First-principles data

compound; symmetry; case; method; remark; result
TiNbSi4; P21/m; -; r2SCAN; -; DOS near EF (about ±0.4 eV) 0.392 states/eV per atom
ordered Sc0.5Al0.5N; Pna21; -; r2SCAN+rVV10; -; average volume per atom 12 Å³ per atom
LaScBiAlO6; R3; +3.6% shear strain between [11-20] and [1-100]; PBE; -; "energy difference ΔE with respect to the unstrained lattice 3.919 meV atom⁻¹; shear stress 2.595 GPa"
RuPt2Ni; P4/mmm; -2.4% uniaxial strain along [110]; PBEsol; -; average volume per atom 13 Å³ per atom
ordered In0.5Ga0.5N; P3m1; -; r2SCAN; -; effective mass of electrons 0.08 m_e
CuPt-ordered In0.5Ga0.5Sb; -; -; PBE; -; ΔEf -0.1 eV atom⁻¹
SnSi7; P-43m; +1% biaxial strain in the (001) plane; GFN1-xTB (tight binding); without LO-TO splitting; highest-frequency Γ mode without LO–TO splitting 436 cm-1
Ti3Mo3CN5; P3m1; -; LDA; doubtful: it includes the strain energy of another functional's geometry; ΔEf -1.2 eV atom⁻¹
ordered Zr0.5Ti0.5N; P4/mmm; -1% uniaxial strain along [001]; PBEsol; -; average volume per atom 11 Å³ per atom
HfZrTaN3; P3m1; -; PBE; -; average volume per atom 12 Å³ per atom
HgCl2; -; sheet; PET-MAD-S 1.6 (machine-learned potential); -; ΔEf -0.7 eV atom⁻¹
Co2Ni2GeSi3; Pm; -; PBE; -; DOS near EF (about ±0.2 eV) 0.336 states/eV per atom
NaNbO2; P63/mmc; -; SCAN; doubtful: it includes the strain energy of another functional's geometry; relative energy E_rel (reference: P3m1 structure) -618.3 meV atom⁻¹
CoPdPt2Ge2Si2; I4mm; +1.5% biaxial strain in the (001) plane; revPBE; -; average volume per atom 15 Å³ per atom
TiSiC2; R3m; -; rSCAN; -; orientationally averaged effective hole mass (harmonic average) 1.371 m_e
ordered Hf0.75Zr0.25O2; P1; +3% shear strain between [010] and [001]; r2SCAN; -; "energy difference ΔE with respect to the unstrained lattice 3.320 meV atom⁻¹; shear stress 3.029 GPa"